First-principles data

At the r²SCAN+U+rVV10 level, CoWO₃(SeO₄) (Pbcm) shows a density of 5.64 g/cm3 and an E_hull (compound itself excluded from the hull) of 66 meV/atom.
According to r²SCAN+rVV10, CdGa₂SnAs₄ (1 0 0) (I4̄2m) has an E_surf of 0.85 J/m2.